DFT results

InGaAs2, recoiling In atom, CuAu-ordered zinc blende, PKA bonded to 4 As, 144-atom supercell, 0 K, recoil ≈3° off [111], 2° from the nearest bond direction, impact parameter 0.1 Å to the As atom 2.6 Å ahead, single trajectory at E_PKA = 10.9 eV
functional: r2SCAN molecular dynamics
distance of the struck atom from its site (at 75.88 fs): 1.10 Å
distance of the struck atom from its site (at 114.81 fs): 1.12 Å
distance of the struck atom from its site (at 167.12 fs): 1.32 Å
distance of the struck atom from its site (at 249.62 fs): 1.67 Å
distance of the struck atom from its site (at 377.12 fs): 1.13 Å
distance of the struck atom from its site (at 557.12 fs): 0.50 Å